{"formula": "tetragonal LaMgTaO5", "sg": "P4/nmm", "xc": "r²SCAN", "average volume per atom [Å^3/atom]": 15.4}
{"formula": "W4Al3B4", "sg": "Immm", "xc": "r²SCAN+rVV10", "bulk modulus [GPa]": 242}
{"formula": "orthorhombic FeCo2Si6(010) slab", "sg": "Cmcm", "case": "ISPIN = 1", "xc": "r²SCAN", "specific surface energy [J/m²]": 1.89}
{"formula": "K4Zn7Sn6Sb10", "sg": "R3c", "case": "(11-20) surface, another cut", "xc": "r²SCAN", "remark": "may be polar", "specific surface energy [J/m²]": 0.43}
{"formula": "Pd2InSb", "sg": "P4/mmm", "xc": "GGA-PBEsol", "density ρ [g/cm^3]": 10.32, "energy above the lowest-energy combination of other phases [meV per atom]": 121, "DOS at the Fermi level [per eV per atom]": 0.36}
{"formula": "monoclinic CaLu2O4", "sg": "P2/m", "xc": "HSE", "calculated bandgap energy [eV]": 4.60}
{"formula": "rhombohedral TlBiHf2(BO3)4", "sg": "R-3", "xc": "r²SCAN", "bulk modulus [GPa]": 86}
{"formula": "hexagonal V4CP3", "sg": "P6_3/mmc", "case": "spin-orbit: if heavy", "xc": "r²SCAN", "logarithmic average phonon frequency ω_log [meV]": 34.6, "λ_ep⟨(ħω)²⟩ in r²SCAN, including any correction for spin–orbit coupling [meV²]": 425}